First-principles data

PBEsol on HSE06 geometries predicts that Al on Sn's site next to Sb on Sn's site in rutile SnO2 (P42/mnm) (charge +1, spin 1/2, about C1 symmetry, nucleus: Sn with 6 O at 2.06 to 2.11 Å, 3.67 Å from the atom with the most spin) (remark: the isotropic part lacks core polarization) has an a_iso(¹¹⁹Sn) of 35.5 MHz and an A_dip(¹¹⁹Sn) (A∥ = A_iso + 2A_dip) of -0.35 MHz.